First-principles data

crystal; system; functional; remark; energy released on relaxing charge state +1 from the equilibrium geometry of charge state 0 to its own [eV]; electron–phonon coupling strength (Huang–Rhys factor) in charge state +1, from the geometry of charge state 0; ħω_eff, charge state q = +1, along the +1/0 configuration coordinate [meV]; energy released on relaxing charge state 0 from the equilibrium geometry of charge state +1 to its own [eV]; electron–phonon coupling strength (Huang–Rhys factor) in charge state 0, from the geometry of charge state +1; ħω_eff, charge state q = 0, along the +1/0 configuration coordinate [meV]
GaN; gallium-site magnesium neighboring a vacant gallium site (MgGa–VGa), total magnetic moment 1 μB for q = +1 and 0 μB for q = 0; DD-r2SCAN; such values missed their lab check; 0.61; 15; 35; 0.70; 17; 37